r2SCAN+rVV10 run on CdSiSb2 (space group I-42d) finished: elastic constant (C11) = 79.1 GPa, elastic constant (C12) = 40.3 GPa, elastic constant (C13) = 43.1 GPa, elastic constant (C33) = 70.9 GPa, elastic constant (C44) = 35.1 GPa, elastic constant (C66) = 32.8 GPa
r²SCAN run on As2Ba2OZn2 (space group C2/m) finished: elastic constant (C11) = 117 GPa, elastic constant (C12) = 22.9 GPa, elastic constant (C13) = 34.7 GPa, elastic constant (C22) = 130 GPa, elastic constant (C23) = 37.6 GPa, elastic constant (C33) = 77.3 GPa
r2SCAN+U run on Cu2NiO4 (space group C2/c) finished: elastic constant (C46) = -14.2 GPa
r²SCAN run on ordered Sr2.5Ca2.5Mg (space group C2/m) finished: elastic constant (C11) = 22.0 GPa, elastic constant (C12) = 7.2 GPa, elastic constant (C13) = 15.5 GPa, elastic constant (C22) = 27.9 GPa, elastic constant (C23) = 14.2 GPa, elastic constant (C33) = 19.3 GPa
r²SCAN run on Cu4GaY (space group Cmmm) finished: elastic constant (C44) = 49.8 GPa, elastic constant (C55) = 60.7 GPa, elastic constant (C66) = 49.0 GPa
r²SCAN run on Ca2Rh2In (space group C2/c) finished: elastic constant (C11) = 117 GPa, elastic constant (C12) = 45.7 GPa, elastic constant (C13) = 68.6 GPa, elastic constant (C22) = 94.6 GPa, elastic constant (C23) = 48.1 GPa, elastic constant (C33) = 122 GPa
r²SCAN run on SbTi3 (space group Pm-3n) finished: elastic constant (C11) = 238 GPa, elastic constant (C12) = 61.5 GPa, elastic constant (C44) = 51.9 GPa
r²SCAN run on ordered Ba0.5Ca0.5Mg (space group P4/mmm) finished: elastic constant (C11) = 27.3 GPa, elastic constant (C12) = 17.5 GPa, elastic constant (C13) = 15.4 GPa, elastic constant (C33) = 33.0 GPa, elastic constant (C44) = 17.9 GPa, elastic constant (C66) = 24.1 GPa
r2SCAN+rVV10 run on C10H8Br2CdN2 (space group C2/c) finished: elastic constant (C11) = 19.0 GPa, elastic constant (C12) = 8.5 GPa, elastic constant (C13) = 13.7 GPa, elastic constant (C22) = 41.6 GPa, elastic constant (C23) = 6.7 GPa, elastic constant (C33) = 20.5 GPa
r²SCAN run on GaGeO3 (space group P-31m) finished: elastic constant (C11) = 288 GPa, elastic constant (C12) = 100 GPa, elastic constant (C13) = 73.0 GPa, elastic constant (C33) = 192 GPa, elastic constant (C44) = 41.5 GPa, elastic constant (C15) = -17.2 GPa
r²SCAN run on B3Be4CsO9 (space group Pnma) finished: elastic constant (C11) = 146 GPa, elastic constant (C12) = 77.4 GPa, elastic constant (C13) = 55.7 GPa, elastic constant (C22) = 208 GPa, elastic constant (C23) = 63.1 GPa, elastic constant (C33) = 78.9 GPa
r2SCAN+rVV10 run on C8H9NS (space group P21/c) finished: elastic constant (C44) = 7.4 GPa, elastic constant (C55) = 8.6 GPa, elastic constant (C66) = 5.2 GPa, elastic constant (C15) = 3.4 GPa, elastic constant (C25) = -1.7 GPa, elastic constant (C35) = 1.8 GPa